First-principles data

MS2 predicts that PbNb2O6 (space group R3) (remark: doubtful: it includes the strain energy of another functional's geometry) has a formation energy from the elements of -2.41 eV/atom.

DFT-PBEsol predicts that ZrMoN2 (space group Pnnm) has a calculated density of 8.197 g/cm3 and an average nearest-neighbor distance ⟨dNN⟩ of 2.219 Å.

PET-OMat-S (machine-learned potential) predicts that TiTaAlC (space group P-3m1) has a volume per atom of 14.3 Å³/atom.

DFT-PBE predicts that RuSi2 (space group Fm-3m) has a lowest optical phonon frequency at Γ (imaginary shown as negative) of 248.3 1/cm.

PBE+D3(BJ) gives W3MoS4Se4 (space group Pm) (-1.5% uniaxial strain along [010]) (remark: doubtful) an electron effective mass m* of 0.60 m_0.

DFT-PBE predicts that Cs6OBr4 (space group R-3c) (on the lattice of Cs6OCl4) has a calculated minimum direct energy gap of 1.962 eV.

DFT-PBE gives ScBi2AlO6 (space group R3) (+2% biaxial strain in the (0001) plane) (remark: doubtful) a c-axis length of 13.98 Å and a strain perpendicular to the (0001) plane of -0.722 %.

DFT (r2SCAN) predicts that Ca3Pb (space group Pm-3m) (-2% biaxial strain in the (110) plane) has a volume per atom of 31.1 Å³/atom.

DFT-PBEsol predicts that YAlO3 (space group R-3c) (+1.5% uniaxial strain along [0001]) (remark: doubtful) has a lowest optical phonon frequency at Γ (imaginary shown as negative) of -51.51 1/cm.

DFT-PBE gives Mg5Zn2O7 (space group C2/m) (+3% biaxial strain in the (100) plane, other dimensions held) an average nearest-neighbor distance ⟨dNN⟩ of 2.150 Å, a shortest O nearest-neighbour distance of 2.129 Å and a first-shell O bond distance (max.) of 2.213 Å.

EAM (force field) predicts that TiMoAl (space group P3m1) (remark: without LO-TO splitting) has a highest Γ-point phonon frequency of 236 1/cm.

DFT-PBEsol gives NbCoNiSi2 (space group I-4m2) a formation energy from the elements of -0.63 eV/atom.